Simulation summary

Crystal	Symmetry	System	Method	Remark	Result
(0001)-oriented α-Al2O3 with a hydroxylated surface (15.3 bridging OH sites/nm²)	-	band of the antisymmetric C-H stretch of CH3 bonded to Si (4 modes per cell) at the reacting site after the step O-H* + SiMe2(NMe2)2 → O-SiMe2(NMe2)* + HNMe2, computational cell 1.4 nm² in area	DFT (PBEsol)	not checked against measurements; the product may have lower forms; rough, from few k-points	in-plane infrared intensity Ix + Iy per cell 26 km/mol
the aqueous conversion of [VO2(C3H2O4)(H2O)]⁻ (distorted trigonal bipyramidal, singlet, ligand bound by 2 carboxyl O) to [VO2(C3H3O4)(OH)]⁻ (tetrahedral, singlet, ligand bound by 1 carboxyl O, protonated at carboxyl O)	-	balanced by liquid water; ligand, in any protonation state: malonate	LC-ωPBE-D3(BJ)/SMD//B3LYP-D4 with no outer waters	not checked against measurements	standard free energy change ΔG° at 25 °C -1.4 kJ/mol
non-crystalline InGaZnO4	-	O atom (bonded to 3 In and 1 Zn; 2.98 Å from the defect) at an O vacancy holding one H (charge -1; as H on metal; the missing O was bonded to 2 In and 2 Zn; nearest metals In at 2.0 Å, Zn at 2.0 Å, In at 2.5 Å, Zn at 2.8 Å and Ga at 3.6 Å)	r2SCAN meta-GGA	not checked against measurements; a learned potential made the glass; it may ionize in a larger cell; metals trap two of the electrons, and in HSE06 such forms are almost never as stable as charge +1; without the cell's charged background, about 0.2 eV higher per unit of positive charge; with the core hole its sign may differ	initial-state contribution to the O 1s binding energy shift from the average over O atoms in the defect-free film -0.12 eV; initial-state ΔBE(O 1s) vs. the same atom without the defect 0.36 eV
one He atom on free-standing pristine monolayer 1T-HfS2	-	-	transition-state theory on rev-vdW-DF2 on r2SCAN+rVV10 geometries	not checked against measurements; bonds of the sheet break open; rough, by a factor of ten or more; no tunnelling	common logarithm of the passage rate in s⁻¹ through one opening from gas at 1 bar and 25 °C -50.0; common logarithm of the passage rate in s⁻¹ through one opening from gas at 1 bar and 400 °C -18.4
gas-phase dissociation Si(NEtMe)(OMe)3 → Si(NEtMe)(OMe)2 + OCH3	-	-	r2SCAN-D4//ωB97X-D3(BJ)	not checked against measurements	bond cleavage energy at 0 K 4.88 eV
gas-phase dissociative ionization e⁻ + PH2(tBu) → PH(tBu) + H⁺ + 2 e⁻	-	-	r2SCAN-D4//ωB97X-D3(BJ)	not checked against measurements	thermochemical threshold at 0 K 16.92 eV
a 5-atom Ta cluster on bare cubic TaN(100), distorted	-	unreacted with the surface	DFT (PBEsol)	the same calculation in r2SCAN+rVV10 missed its lab check; rests on an intact structure that is metastable against reacting with the surface; a soft, vacancy-free slab, unlike the real crystal	energy of the heaped or upright form less the flat-lying form 0.30 eV
hexagonal hafnium metal (Hf)	P6_3/mmc	slip by 1/3[-12-10] on the (10-10) plane, ε⊥ = +3% (tension positive), energies as enthalpies at the resulting constant normal stress	r2SCAN meta-GGA	-	slip vector magnitude 3.198 Å
CrB-type tantalum monoboride	-	structure optimized with r2SCAN, axes chosen so that b > a > c	HSE06 hybrid DFT	-	ballistic conductance per unit area across the (111) plane 0.490 ×10¹⁵ S/m²
polar orthorhombic (Pca21) Hf0.5Zr0.5O2 with Sc on 12.5% of the cation sites and compensating vacancies on 3.12% of the O sites	-	stress-free, one quasi-random Hf14Zr14Sc4O62 cell, single domain, axis 1 the long one and 3 along the polarization as counted from fluorite	DFT (PBEsol)	not checked against measurements	C44 63 GPa; C55 56 GPa; C66 86 GPa
reaction Al(CH3)3* → Al(CH3)2* + CH3* on Al/Ni-terminated NiAl(110) precovered with 5.3 CH3 per nm²	-	slab area 0.94 × 10⁻¹⁴ cm² per cell	harmonic transition-state theory on RPBE//rev-vdW-DF2	the saddle has no imaginary mode on a rigid slab; may be too fast, as any rise to the separated fragments isn't counted	log10 of the reactive uptake coefficient at 300 °C, excluding site blocking by the layer -11.8
diamond cubic elemental silicon	Fd-3m	vacancy-N pair (V_Si–N_Si), M_tot = 1 μ_B at q = 0, M_tot = 0 μ_B at q = -1	DD-r2SCAN	the spin is unsure	(0/1-) charge transition level above the VBM 0.81 eV; (0/1-) charge transition level below the CBM 0.34 eV
β-trisilicon tetranitride	-	Ti interstitial (Ti_i), M_tot = 2 μ_B at q = +2, M_tot = 3 μ_B at q = +1	r2SCAN meta-GGA	this method missed its lab check	(2+/1+) charge transition level above the VBM 2.03 eV; (2+/1+) charge transition level below the CBM 2.96 eV
monoclinic (P21/c) HfO2 with Be on 3.12% of the cation sites and compensating vacancies on 1.56% of the O sites	-	clamped to the polar phase's (111) plane at +2% biaxial strain, in its own lowest orientation, one quasi-random Hf31BeO63 cell	DFT-LDA	not checked against measurements	mean strain-clamped static permittivity, electronic plus ionic 18.4; out-of-plane static permittivity at fixed strain, long axis about 55° and twofold axis about 55° from the film normal, with the normal inside the obtuse monoclinic angle 18.6; mean electronic dielectric constant 5.06; smallest principal static relative permittivity, strain-clamped 16.0; intermediate principal static dielectric constant at constant strain 19.2; highest principal static k value at fixed strain 19.9
SiMe3Cl adsorbed on hydroxylated bixbyite In2O3(111), with 3.4 bridging OH per nm²	-	coverage 0.56 per nm², reacted: split into SiC3H9 (on O) and Cl (on In), 1 Si-Cl bond opened	rev-vdW-DF2//r2SCAN+rVV10	not checked against measurements; other products may be lower	reactive adsorption energy E_ads vs. gas-phase adsorbate (more negative = stronger binding) -1.55 eV
CH2 adsorbed on Ir(111) precovered with 7.8 CH per nm²	-	1.03 nm² cell	rev-vdW-DF2	-	shortest C-Ir distance (adsorbate C, surface Ir) 2.08 Å; intra-adsorbate C–H bond length 1.10 Å
B4 zinc monoxide	-	Zn monovacancy (V_Zn), ground-state configuration in each charge state	HSE06 hybrid DFT	not checked against measurements	V_rel (q = -2, EF = VBM) 2.2 Å3; relaxation volume for q = -2, EF at the CBM -3.0 Å3; biaxial strain coefficient of the formation energy ((001) plane, tensile strain positive) in charge state -2, Fermi energy at the valence-band maximum -24 meV/%; dE_f/dε (uniaxial stress ∥ [100], tensile ε > 0, q = -2, EF = E_VBM) -7 meV/%
isolated system of one neutral zinc atom and one neutral rhodium atom	-	lowest state found, E(AB) − E(A) − E(B)	scalar-relativistic LDA	not checked against measurements	interatomic potential energy U(r) at r = 2.2 Å -1.969 eV
a-In–Ga–Zn–O with cation ratio In:Ga:Zn = 2:3:1	-	In atom (neighbours O at 2.09, 2.12, 2.13, 2.21 and 2.48 Å; nearest metal Zn at 3.19 Å; 2.52 Å from the defect) at interstitial H (charge 0; as H on metal; nearest metals Zn at 1.8 Å, Ga at 2.2 Å, In at 2.5 Å, Ga at 3.2 Å and Ga at 3.4 Å)	r2SCAN meta-GGA	a learned potential made the glass; the structure isn't a minimum in HSE06; this method's Ga and In couplings were 30 to 70% too small in two measured radicals; the isotropic part lacks core polarization; this form is never the stable one in HSE06	Fermi contact term for ¹¹⁵In -113 MHz; smallest-magnitude principal value of the ¹¹⁵In hyperfine tensor -110 MHz; principal ¹¹⁵In hyperfine coupling constant of intermediate magnitude -112 MHz; ¹¹⁵In hyperfine interaction along the principal axis of strongest coupling -116 MHz
layered hexagonal AlN with Si donors on 18.8% of the cation sublattice and compensating metal-site vacancies on 6.25% of it, flat layers imposed	-	fully relaxed Al36Si9N48 supercell, one special quasi-random structure	r2SCAN meta-GGA	not checked against measurements	a lattice parameter 3.239 Å; c-axis length 4.168 Å
cleavage of the Ge-H bond in GeH2(GeH3)-H (Ge cluster model) by aqueous OH⁻	-	3 added explicit waters, c(etchant) = 1 mol/L, direct no-adduct path instead of the lowest path located	PBE0-D3(BJ)/SMD//B3LYP-D4	this method missed its lab check; ωB97M-V's barriers for Ge and SiGe are far above those from measured etch rates	ΔG‡(25 °C, largest rise from reactants or any earlier minimum) 133.2 kJ/mol
reaction RhCp(CO)2* + H* → Rh(CO)2* + CpH* on Rh(111) precovered with 5.1 H per nm²	-	slab area 1.57 × 10⁻¹⁴ cm² per cell	harmonic transition-state theory on rev-vdW-DF2	this method missed its lab check on clean surfaces' barriers; only an estimate, as no saddle converged; may be too fast, as any rise to the separated fragments isn't counted	common logarithm of the rate constant of the forward reaction in s⁻¹ per site, at 200 °C and unit coverages -5.5; common logarithm of the rate constant of the forward reaction in s⁻¹ per site, at 300 °C and unit coverages -2.3; common logarithm of the rate constant of the forward reaction in s⁻¹ per site, at 400 °C and unit coverages -0.1
Al(C2H5)F(a) → AlF(a) + C2H5(a), CoAl(110), Al/Co termination	-	-	r2SCAN+rVV10//rev-vdW-DF2	this method puts whole depositions too far uphill; the slab's lower magnetic state isn't used	reaction energy for separately adsorbed reactants and products -0.43 eV
Si4O5N2/Si(001)	-	Si dangling bond (backed by three Si, a model of the Pb1 centre) (charge +1; 1.4 Å into the Si from the interface; nearest its centre are Si at 0.0 Å, Si at 2.3 Å and Si at 2.3 Å) in a stack	PBEsol on HSE06 geometries	atoms' shifts narrowly missed their lab check; one small model of the interface	defect-induced Si 2p BE shift without final-state effects (one atom 3.9 Å from the defect center, maximum signed value of the 3 site types there) 0.49 eV; initial-state O 1s binding energy shift due to the defect, for a single atom 4.0 Å from the defect centre 0.27 eV